DFT results

harmonic transition-state theory on rev-vdW-DF2 gives CH$_{3}$CH$_{2}$I* → CH$_{3}$CHI* + H* on EtCp-precovered Ir(111) (1.9 EtCp/nm²) (1.61 nm² surface supercell) (remark: this method missed its lab check on clean surfaces' barriers; any barrier to entering the layer is left out; may be too fast, as any rise to the separated fragments isn't counted; a reactant or product has no intact minimum) a log10 of the reaction probability per collision from the gas (300 °C, if the layer doesn't block it) of -4.3. harmonic transition-state theory on RPBE//rev-vdW-DF2 gives the reaction Mo(N(CH3)2)4* → Mo(CH3NCH2)(N(CH3)2)3* + H* on Mo(321) precovered with 10.8 H per nm² (1.67 nm² surface supercell) (remark: the barrier may be too low, as DFT didn't follow the whole path; may be too fast, as any rise to the separated fragments isn't counted) a log10 of the reaction probability per collision from the gas (300 °C, if the layer doesn't block it) of -19.4.